{"formula": "CH3C(O)CHC(O)CHO(ads) → CH3C(O)CHC(O)CO(ads) + H(ads) on the Cu(111) surface", "xc": "RPBE//rev-vdW-DF2", "activation barrier from the adsorbed reactant [eV]": 0.61}
{"formula": "scission of SiHF3* into SiHF2* and F* on the (100) face of the δ phase of Ni2Si terminated by Ni (axes b < a < c)", "xc": "rev-vdW-DF2", "remark": "this method missed its lab check; it probably has a faster way to split", "activation barrier from the adsorbed reactant [eV]": 0.78, "energy of the transition state relative to the gas-phase reactant [eV]": -0.27}
{"formula": "*MoOI3 → *MoOI2 + *I on Mo(110) predosed with oxygen to 8.0 atoms nm⁻²", "case": "1.12 nm² surface supercell", "xc": "optB88-vdW//rev-vdW-DF2", "remark": "the same calculation in rev-vdW-DF2 missed its lab check on clean surfaces' barriers; the layer rearranges into a higher form than its reference, and a lower one may exist; the barrier may be too high, as the path starts above the reactants' lowest state; the saddle has no imaginary mode on a rigid slab", "activation barrier from the adsorbed reactant [eV]": 0.61, "reverse activation barrier from the separately adsorbed products [eV]": 0.74}
{"formula": "reaction Ni(dmap)2* → Ni(dmap)* + dmap* on Ni/Si-terminated NiSi(111)", "case": "dmap: 1-dimethylamino-2-propoxide", "xc": "rev-vdW-DF2", "remark": "this method missed its lab check; the surface itself rearranges; DFT didn't follow the whole path", "activation barrier from the adsorbed reactant [eV]": 0.22, "energy of the transition state relative to the gas-phase reactant [eV]": -2.34}
{"formula": "CH3CC* → CH2CC* + H* on the Mo/N-terminated β-Mo2N(001) surface", "xc": "rev-vdW-DF2", "remark": "this method missed its lab check", "activation barrier from the adsorbed reactant [eV]": 0.37}
{"formula": "CH3CHOH(ads) → CH2CHOH(ads) + H(ads) on the W(110) surface", "xc": "rev-vdW-DF2", "remark": "this method missed its lab check", "activation barrier from the adsorbed reactant [eV]": 0.36}
{"formula": "reaction Rh(cyclo[CH2CH2CHCHCH2CHCHCH])(acac)* → Rh(acac)* + cyclo[CH2CH2CHCHCH2CHCHCH]* on Rh(211)", "case": "acac: acetylacetonate", "xc": "r2SCAN+rVV10//rev-vdW-DF2", "remark": "the same calculation in rev-vdW-DF2 missed its lab check; the slab's lower magnetic state isn't used", "activation barrier from the adsorbed reactant [eV]": 0.52}
{"formula": "SiCl3OH(a) → SiCl2OH(a) + Cl(a) on the Si-terminated (110) face of Mo3Si", "xc": "optB88-vdW//rev-vdW-DF2", "remark": "the same calculation in rev-vdW-DF2 missed its lab check; DFT didn't follow the whole path", "activation barrier from the adsorbed reactant [eV]": 0.28, "energy of the transition state relative to the gas-phase reactant [eV]": -0.40}